Calculated properties

When WTaO₄ (Cmmm) is calculated with DFT (LDA) (remark: doubtful: the cell's symmetry or starting geometry may have kept it from a lower structure), the density of states within about 0.4 eV of the Fermi energy is 0.407 states/eV per atom.
When CrNbN (P4/nmm) is calculated with vdW-DF-cx, the density of states within about 0.4 eV of the Fermi energy is 0.387 states/eV per atom.
We ran DFT-PBE on a Zn substitutional on Co (Zn_Co) (7-fold site) in Co₉S₈ (I4/mmm) (1/18 substitution) and found that its density of states within about 0.4 eV of the Fermi energy is 0.521 states/eV per atom.
When neutral antisite Si on the Ir sublattice (Si_Ir) in PtIrSi₂ (P2₁/m) (supercell size: 32 atoms) is calculated with DFT-PBEsol, the density of states within about 0.4 eV of the Fermi energy is 0.182 states/eV per atom.
When CoNiCuAl3 (C2) is calculated with DFT-PBEsol, the density of states within about 0.4 eV of the Fermi energy is 0.420 states/eV per atom.
When a P substitutional on Si (P_Si) (site 6 of 7) in Sn₂Ge₃Si₇ (P3m1) (14.3% P doping) is calculated with DFT-r2SCAN, the density of states within about 0.4 eV of the Fermi energy is 0.158 states/eV per atom.
We ran optB88-vdW on neutral antisite S on the Mo sublattice (S_Mo) (site 1 of 2) in MoSnS₂Se₂ (P3m1) (supercell size: 36 atoms) and found that its density of states within about 0.4 eV of the Fermi energy is 0.301 states/eV per atom.
When Ta substituting for Zr in HfZr2N3 (P-3m1) (1 in 8) is calculated with DFT-r2SCAN, the density of states within about 0.4 eV of the Fermi energy is 0.334 states/eV per atom.